Computed values

* Dy1 O8 V2 Y1 in #119: PBEsol+U largest spin moment on one atom 4.937 μB
* Bi6 La2 Lu1 Y3 in #12: r2SCAN density 8.255 g/cm³, mean distance to the nearest neighbour 3.179 Å, lattice constant a 7.863 Å, lattice constant b 13.62 Å, lattice constant c 7.867 Å, β of the conventional cell 109.5 °
* Bi2 Li2 O2 S1 Se1 in #99: PBEsol mean electron mass 0.25 electron masses
* Al1 Cu1 Ni1 Pt1 in #47, at the lattice parameters of AgPtCuAl: HSE06 calculated band gap 0.00 eV